First-principles data

trigonal Ca2 Cd1 Te3 [#164] was studied in r2SCAN meta-GGA, where its net moment equals 0.00 μB per atom.
Within r2SCAN+U, NiWO(PO4)2 [Pnma] (remark: the magnetic order is undecided) is found to have a net moment of 0.15 μB per atom.
hexagonal Mg1 Mn1 Mo3 O8 [#186] was studied in HSE06 hybrid DFT (remark: the magnetic order is undecided), where its net moment equals 0.00 μB per atom.
Within r2SCAN+rVV10, cubic F6 N1 O1 P1 [#198] is found to have a net moment of 0.00 μB per atom.
Within r2SCAN+rVV10, orthorhombic As1 I3 Zn3 [#25] is found to have a net moment of 0.00 μB per atom.
monoclinic Gd2 Ge1 O5 [#14] was studied in r2SCAN meta-GGA (remark: the magnetic order is undecided), where its net moment equals 0.00 μB per atom.
rhombohedral Al1 Mg2 Nb1 O6 [#146] was studied in r2SCAN meta-GGA, where its net moment equals 0.00 μB per atom.
Within r2SCAN meta-GGA, Ag4Au3Cd4 [Immm] is found to have a net moment of 0.00 μB per atom.
orthorhombic B1 Ni1 Ti1 [#63] was studied in r2SCAN meta-GGA, where its net moment equals 0.00 μB per atom.
monoclinic B2 Hf1 O5 [#4] was studied in r2SCAN meta-GGA, where its net moment equals 0.00 μB per atom.
Within DFT (PBEsol), rhombohedral Li4 O8 W3 [#160] is found to have a net moment of 0.00 μB per atom.
Within DFT (PBEsol), C11b NbSi2 [#139] is found to have a net moment of 0.00 μB per atom.
Within r2SCAN+rVV10, monoclinic Cd5 I4 P2 [#8] is found to have a net moment of 0.00 μB per atom.
triclinic Cd3 Ge1 Li2 Se3 Te3 [#1] was studied in r2SCAN meta-GGA, where its net moment equals 0.00 μB per atom.
Within r2SCAN+rVV10, orthorhombic Si1 Te4 Tl2 [#62] is found to have a net moment of 0.00 μB per atom.
Within r2SCAN meta-GGA, orthorhombic Al3 Cu1 Ru2 [#65] is found to have a net moment of 0.00 μB per atom.
beta-GaTe was studied in HSE06+D3, where its net moment equals 0.00 μB per atom.
Within r2SCAN meta-GGA, hexagonal B2 C1 Zr2 [#194] is found to have a net moment of 0.00 μB per atom.
Within r2SCAN meta-GGA, tetragonal Mg1 Mn1 Se2 [#115] is found to have a net moment of 0.00 μB per atom.
monoclinic Dy6 O12 Ti1 Zn1 [#8] was studied in r2SCAN meta-GGA (remark: 4f moments left out), where its net moment equals 0.00 μB per atom.
Within r2SCAN meta-GGA, tetragonal Ir2 Os2 Si4 Sr1 Th1 [#115] is found to have a net moment of 0.00 μB per atom.
Within r2SCAN meta-GGA, orthorhombic Ca1 Re4 Si2 [#65] is found to have a net moment of 0.00 μB per atom.
Within r2SCAN meta-GGA, LuBO3 [Cmcm] is found to have a net moment of 0.00 μB per atom.
monoclinic La1 Nb11 O29 W1 [#8] was studied in r2SCAN meta-GGA (remark: the magnetic order is undecided), where its net moment equals 0.01 μB per atom.
Within r2SCAN+U, cubic O2 W1 [#225] is found to have a net moment of 0.67 μB per atom.
cubic perovskite BaZrO3 was studied in r2SCAN+rVV10, where its net moment equals 0.00 μB per atom.
tetragonal Al1 C1 Sc1 Te1 [#76] was studied in r2SCAN meta-GGA, where its net moment equals 0.00 μB per atom.
Within r2SCAN meta-GGA, YAl2 [P6/mmm] is found to have a net moment of 0.00 μB per atom.
Within r2SCAN meta-GGA, rhombohedral Al2 C2 O1 W1 [#160] is found to have a net moment of 0.00 μB per atom.
Within r2SCAN meta-GGA, rhombohedral Fe3 Re1 V6 [#166] is found to have a net moment of 0.00 μB per atom.
Within r2SCAN+rVV10, 6R-CaSi2 is found to have a net moment of 0.00 μB per atom.
triclinic Ba4 Ge2 Li1 N5 O1 [#1] was studied in r2SCAN meta-GGA, where its net moment equals 0.00 μB per atom.